First-principles data

Task: estimate the r2SCAN on HSE06 geometries result for Cl substituting for O neighboring an O vacancy in monoclinic ZrO<sub>2</sub> (charge 0, spin 1/2, on the O site with 3 Zr at a mean 2.09 Å and the O site with 3 Zr at a mean 2.09 Å, about C1 symmetry, nucleus: Zr with 6 O at 2.03 to 2.32 Å, 4.01 Å from the atom with the most spin) (remark: hardly checked against measurements for such a metal; the orbital term is left out, and may be large; the isotropic part lacks core polarization; in a test radical the isotropic part was over 25% off the all-electron value).
Answer: b(⁹¹Zr) (axial hf coupling, A∥ = a + 2b) 1.46 MHz

Q: What does HSE06 give for Ta substituting for Hf neighboring an O vacancy in HfZrO<sub>4</sub> in Pc (polar orthorhombic phase, Hf and Zr in alternate (001) planes, charge 0, spin 1/2, on the O site with 2 Hf and 2 Zr at a mean 2.19 Å, about C1 symmetry, nucleus: Zr with 6 O at 2.07 to 2.36 Å, 3.27 Å from the atom with the most spin) (remark: hardly checked against measurements for such a metal; the isotropic part lacks core polarization)?
A: The b(⁹¹Zr) (axial hf coupling, A∥ = a + 2b) is -2.23 MHz.